crystal  case  theory  remark  result
a-GaZnO (Ga:Zn = 1:5)  Zn atom (bonded to 4 O; 2.81 Å from the defect) at interstitial H (charge -1; as a hydroxyl; nearest metals Zn at 2.2 Å, Zn at 2.4 Å, Zn at 2.4 Å, Zn at 2.4 Å and Zn at 2.8 Å)  LAK on r2SCAN geometries  such values missed their lab check; a learned potential made the glass; it may ionize in a larger cell; metals trap two of the electrons, and in HSE06 such forms are almost never as stable as charge +1; includes a lasting rearrangement of the glass  nuclear quadrupole coupling constant C_Q of ⁶⁷Zn -13.1 MHz
amorphous Ga-Zn oxide (Ga:Zn = 2:1)  Zn atom (bonded to 4 O; 3.67 Å from the defect) at an O vacancy (charge +2; the missing O was bonded to 2 Ga and 1 Zn; nearest metals Ga at 2.0 Å, Ga at 2.4 Å, Zn at 2.9 Å, Ga at 3.0 Å and Zn at 3.7 Å)  r2SCAN  such values missed their lab check; a learned potential made the glass; includes a lasting rearrangement of the glass; the sign means little, as η is near 1  nuclear quadrupole coupling constant C_Q of ⁶⁷Zn 23.8 MHz; asymmetry η_Q of the quadrupole coupling tensor 0.96
a-GaZnO (Ga:Zn = 1:1)  Zn atom (bonded to 5 O; 3.90 Å from the defect) at interstitial H (charge -1; as H on metal; nearest metals Zn at 1.7 Å, Zn at 1.8 Å, Ga at 3.0 Å, Ga at 3.1 Å and Ga at 3.1 Å)  r2SCAN  such values missed their lab check; a learned potential made the glass; usually not the lowest form at this charge; the sign means little, as η is near 1  nuclear quadrupole coupling constant C_Q of ⁶⁷Zn 19.4 MHz; asymmetry η_Q of the quadrupole coupling tensor 1
a-InZnO (In:Zn = 1:2)  Zn atom (bonded to 4 O at 1.92 to 2.08 Å) (the higher in coupling of 2 such), defect-free, melt-quenched sample 3  r2SCAN  such values missed their lab check; a learned potential made the glass  nuclear quadrupole coupling constant C_Q of ⁶⁷Zn 43.5 MHz; asymmetry η_Q of the quadrupole coupling tensor 0.33
a-In–Ga–Zn–O with cation ratio In:Ga:Zn = 1:1:2  Zn atom (bonded to 6 O; to 5 O without the defect; 2.54 Å from the defect) at interstitial H (charge -1; as a hydroxyl; nearest metals Zn at 2.5 Å, Zn at 2.5 Å, Zn at 2.7 Å, Ga at 2.8 Å and In at 3.1 Å)  HSE06 on r2SCAN geometries  such values missed their lab check; a learned potential made the glass; it may ionize in a larger cell; metals trap two of the electrons, and in HSE06 such forms are almost never as stable as charge +1; includes a lasting rearrangement of the glass  nuclear quadrupole coupling constant C_Q of ⁶⁷Zn -14.4 MHz
a-In–Ga–Zn–O with cation ratio In:Ga:Zn = 5:1:6  Zn atom (bonded to 4 O; 3.41 Å from the defect) at an O vacancy holding one H (charge -1; as H on metal; the missing O was bonded to 1 In and 2 Zn; nearest metals Zn at 1.9 Å, Zn at 2.0 Å, In at 2.4 Å, In at 2.7 Å and Zn at 2.8 Å)  HSE06 on r2SCAN geometries  such values missed their lab check; a learned potential made the glass; metals trap two of the electrons, and in HSE06 such forms are almost never as stable as charge +1  nuclear quadrupole coupling constant C_Q of ⁶⁷Zn 21.3 MHz
amorphous In-Zn oxide (In:Zn = 1:5)  Zn atom (bonded to 4 O at 1.93 to 2.14 Å), defect-free, quenched sample 5  r2SCAN  such values missed their lab check; a learned potential made the glass  nuclear quadrupole coupling constant C_Q of ⁶⁷Zn 31.0 MHz; asymmetry η_Q of the quadrupole coupling tensor 0.66
a-In–Ga–Zn–O with cation ratio In:Ga:Zn = 3:2:1  Zn atom (bonded to 4 O; 3.71 Å from the defect) at an O vacancy with one H 2.8 Å away (charge -1; as H on metal; the missing O was bonded to 4 In; the metals nearest to the vacant site are In at 1.7 Å, In at 2.0 Å, In at 2.2 Å, In at 2.4 Å and Ga at 3.4 Å)  r2SCAN  such values missed their lab check; a learned potential made the glass; it may ionize in a larger cell; metals trap two of the electrons, and in HSE06 such forms are almost never as stable as charge +1; the sign means little, as η is near 1  nuclear quadrupole coupling constant C_Q of ⁶⁷Zn -21.7 MHz; asymmetry η_Q of the quadrupole coupling tensor 0.98
amorphous In-Zn oxide (In:Zn = 1:3)  Zn atom (bonded to 4 O; 3.04 Å from the defect) at an O vacancy holding one H (charge -1; as H on metal; the missing O was bonded to 2 In and 2 Zn; nearest metals Zn at 2.1 Å, In at 2.2 Å, In at 2.3 Å, Zn at 2.8 Å and Zn at 3.0 Å)  LAK on r2SCAN geometries  such values missed their lab check; a learned potential made the glass; it may ionize in a larger cell; metals trap two of the electrons, and in HSE06 such forms are almost never as stable as charge +1  nuclear quadrupole coupling constant C_Q of ⁶⁷Zn 22.8 MHz
a-In–Ga–Zn–O with cation ratio In:Ga:Zn = 1:3:6  Zn atom (bonded to 4 O; 2.47 Å from the defect) at interstitial H (charge +1; as a hydroxyl; nearest metals Zn at 2.5 Å, Zn at 2.5 Å, Zn at 2.6 Å, Ga at 3.1 Å and In at 3.6 Å)  r2SCAN  such values missed their lab check; a learned potential made the glass; includes a lasting rearrangement of the glass; the sign means little, as η is near 1  nuclear quadrupole coupling constant C_Q of ⁶⁷Zn -25.2 MHz; asymmetry η_Q of the quadrupole coupling tensor 0.97
a-In–Ga–Zn–O with cation ratio In:Ga:Zn = 2:1:3  Zn atom (bonded to 4 O at 1.92 to 2.02 Å), defect-free, melt-quenched sample 3  HSE06 on r2SCAN geometries  such values missed their lab check; a learned potential made the glass  nuclear quadrupole coupling constant C_Q of ⁶⁷Zn 17.9 MHz
a-InZnO (In:Zn = 1:1)  Zn atom (with a share of the trapped electrons; neighbours O at 1.93, 2.04 and 2.14 Å; nearest metal In at 2.77 Å; 3.76 Å from the defect) at interstitial H (charge -1; as a hydroxyl; nearest metals Zn at 2.5 Å, Zn at 2.7 Å, In at 2.8 Å, In at 2.8 Å and In at 3.0 Å)  r2SCAN  such values missed their lab check; a learned potential made the glass; it may ionize in a larger cell; metals trap two of the electrons, and in HSE06 such forms are almost never as stable as charge +1  nuclear quadrupole coupling constant C_Q of ⁶⁷Zn 23.1 MHz; asymmetry η_Q of the quadrupole coupling tensor 0.68